Simulation summary

1. V4Co4SiGe3 [P-43m]: SevenNet-0 (machine-learned potential) lowest zone-center optical phonon frequency (negative if imaginary) 103.0 cm⁻¹
2. MgIrGa [I4mm, No. 107]: DFT (r2SCAN) (remark: doubtful: differences from other cells or methods may come from unequal k-meshes, smearings or other settings) lowest zone-center optical phonon frequency (negative if imaginary) 169.1 cm⁻¹
3. Ti2CuIn [P4/mmm, No. 123]: DFT-PBEsol lowest zone-center optical phonon frequency (negative if imaginary) 104.3 cm⁻¹
4. ZnHfO3 [R3c], -0.75% uniaxial strain along [1-100]: DFT (r2SCAN) lowest zone-center optical phonon frequency (negative if imaginary) 81.96 cm⁻¹, orientationally averaged electronic relative permittivity εr,∞ 4.380, static refractive index n(0) averaged over directions 2.093
5. tetraarsenic triselenide (As4Se3) [R-3m, No. 166], uniaxial strain ∥ [1-100]: +0.75%: r2SCAN+D3(BJ) lowest zone-center optical phonon frequency (negative if imaginary) 23.56 cm⁻¹
6. HfTaIn4 [P4/mmm, No. 123]: DFT-PBEsol lowest zone-center optical phonon frequency (negative if imaginary) 62.06 cm⁻¹
7. CsLuO2 [P63/mmc, No. 194]: DFT-PBEsol lowest zone-center optical phonon frequency (negative if imaginary) 34.81 cm⁻¹
8. LaYCo [Immm], at 6 GPa: DFT-PBEsol lowest zone-center optical phonon frequency (negative if imaginary) 64.26 cm⁻¹